Crystal	System	Method	Remark	Thermochemical threshold energy at 0 K [eV]
the gas-phase dissociative ionization e⁻ + SiH2 → SiH⁺ + H + 2 e⁻	-	r2SCAN-D4//ωB97X-D3(BJ)	not checked against measurements	11.31
the gas-phase dissociative ionization e⁻ + C2H5I → C2H5⁺ + I + 2 e⁻	parent molecule: iodoethane	B2GP-PLYP-D3(BJ)//ωB97X-D3(BJ)	this method's mean absolute error is over its lab check's limit	10.37
gas-phase dissociative ionization e⁻ + SnMe3Et → SnMe2Et⁺ + CH3 + 2 e⁻	-	B2GP-PLYP-D3(BJ)//ωB97X-D3(BJ)	not checked against measurements	9.13
gas-phase dissociative electron attachment e⁻ + Si(CH2SiMe3)(OMe)3 → Si(OMe)3 + CH2SiMe3⁻	-	r2SCAN-D4//ωB97X-D3(BJ)	not checked against measurements	3.18
the gas-phase ion-pair formation e⁻ + TaCl(OH) → TaCl⁺ + OH⁻ + e⁻	-	PBE0-D3(BJ)//ωB97X-D3(BJ)	not checked against measurements; a ground state's spin is unsure	11.40
gas-phase dissociative ionization e⁻ + Ta(OMe) → Ta⁺ + OCH3 + 2 e⁻	-	r2SCAN-D4//ωB97X-D3(BJ)	not checked against measurements; an atom's spin-orbit lowering may be too small	11.54
gas-phase EI fragmentation pathway PtF2 + e⁻ → PtF + F⁺ + 2e⁻	-	PBE0-D3(BJ)//ωB97X-D3(BJ)	not checked against measurements	21.94
reaction Ru(CO)(PF3)(g) + e⁻ → Ru(PF3)(g) + CO⁺(g) + 2e⁻	-	CCSD(T)//ωB97X-D3(BJ)	not checked against measurements; some of this molecule's thresholds have a large triples correction; a ground state's spin is unsure	15.98
the gas-phase dissociative ionization e⁻ + SeHBr → SeH⁺ + Br + 2 e⁻	-	PBE0-D3(BJ)//ωB97X-D3(BJ)	not checked against measurements	11.94
gas-phase ion-pair formation e⁻ + Ru(EtCp) → Ru⁺ + EtCp⁻ + e⁻	-	PBE0-D3(BJ)//ωB97X-D3(BJ)	not checked against measurements; an atom's spin-orbit lowering may be too small	8.74
gas-phase dissociative electron attachment e⁻ + SiMe2(OSiMe3) → SiMe2⁻ + OSiMe3	-	ωB97M-V//ωB97X-D3(BJ)	not checked against measurements	4.09
gas-phase dissociative ionization e⁻ + ZnH(tBu) → Zn(tBu)⁺ + H + 2 e⁻	-	CCSD(T)//ωB97X-D3(BJ)	not checked against measurements	9.82
gas-phase ion-pair formation e⁻ + SiCl3(acac) → SiCl3⁺ + acac⁻ + e⁻	acac: acetylacetonato	PBE0-D3(BJ)//ωB97X-D3(BJ)	not checked against measurements	9.25
the gas-phase dissociative electron attachment e⁻ + BH2Br → BHBr⁻ + H	-	r2SCAN-D4//ωB97X-D3(BJ)	not checked against measurements	3.56
reaction Ge(NH2)3(g) + e⁻ → Ge(NH2)2(g) + NH2⁺(g) + 2e⁻	-	r2SCAN-D4//ωB97X-D3(BJ)	not checked against measurements	12.57
reaction As(SiH3)2(g) + e⁻ → As(SiH3)⁻(g) + SiH3⁺(g) + e⁻	-	PBE0-D3(BJ)//ωB97X-D3(BJ)	not checked against measurements	9.33
dissociative electron capture by gaseous InHF2 to give InHF⁻ and atomic fluorine	-	PBE0-D3(BJ)//ωB97X-D3(BJ)	not checked against measurements	2.69
the gas-phase dissociative ionization e⁻ + InF(NH2)2 → InF(NH2)⁺ + NH2 + 2 e⁻	-	ωB97M-V//ωB97X-D3(BJ)	not checked against measurements	10.74
gas-phase ion-pair formation e⁻ + TiCp(OH)3 → Ti(OH)3⁺ + Cp⁻ + e⁻	-	ωB97M-V//ωB97X-D3(BJ)	not checked against measurements	8.46
H⁻ production by DEA to gas-phase GaHF with GaF as the neutral fragment	-	r2SCAN-D4//ωB97X-D3(BJ)	not checked against measurements	0.32
gas-phase dissociative electron attachment e⁻ + MoCp2H → MoCp2 + H⁻	-	B2GP-PLYP-D3(BJ)//ωB97X-D3(BJ)	not checked against measurements	2.21
gas-phase dissociative electron attachment e⁻ + SnMeCl3 → SnMeCl2⁻ + Cl	-	CCSD(T)//ωB97X-D3(BJ)	not checked against measurements	0.64
gas-phase dissociative electron attachment e⁻ + MoCl4(PMe3) → MoCl4⁻ + PMe3	-	ωB97M-V//ωB97X-D3(BJ)	not checked against measurements; far from the other functionals	-1.49
gas-phase dissociative electron attachment e⁻ + BCl2(Me-amd) → BCl2⁻ + Me-amd	Me-amd: N,N'-dimethylacetamidinato	B2GP-PLYP-D3(BJ)//ωB97X-D3(BJ)	not checked against measurements	4.18
gas-phase EI fragmentation pathway ZrCl3(O2CH) + e⁻ → ZrCl2(O2CH) + Cl⁺ + 2e⁻	-	r2SCAN-D4//ωB97X-D3(BJ)	not checked against measurements	17.80
reaction Si(CF3)F2(g) + e⁻ → SiF2(g) + CF3⁺(g) + 2e⁻	-	ωB97M-V//ωB97X-D3(BJ)	not checked against measurements	10.21
gas-phase dissociative ionization e⁻ + SiMe(OEt) → SiMe⁺ + OEt + 2 e⁻	-	CCSD(T)//ωB97X-D3(BJ)	not checked against measurements; a structure keeps a stray imaginary mode	11.77
gas-phase EI fragmentation pathway RuH2F + e⁻ → RuH2 + F⁺ + 2e⁻	-	B2GP-PLYP-D3(BJ)//ωB97X-D3(BJ)	not checked against measurements; a species has a lower, rearranged form	21.47
gas-phase dissociative ionization e⁻ + Hf(NEt2)4 → Hf(NEt2)3⁺ (rearranged) + NEt2 + 2 e⁻	-	ωB97M-V//ωB97X-D3(BJ)	not checked against measurements	8.75
the gas-phase dissociative electron attachment e⁻ + InMe(OMe)2 → InMe(OMe)⁻ + OCH3	-	PBE0-D3(BJ)//ωB97X-D3(BJ)	not checked against measurements	1.22
gas-phase EI fragmentation pathway CrO2Cl2 + e⁻ → CrOCl2 + O⁺ + 2e⁻	-	CCSD(T)//ωB97X-D3(BJ)	not checked against measurements; some of this molecule's thresholds have a large triples correction	17.97
gas-phase ion-pair formation e⁻ + ZnMe(StBu) → Zn(StBu)⁺ + CH3⁻ + e⁻	-	ωB97M-V//ωB97X-D3(BJ)	not checked against measurements	10.59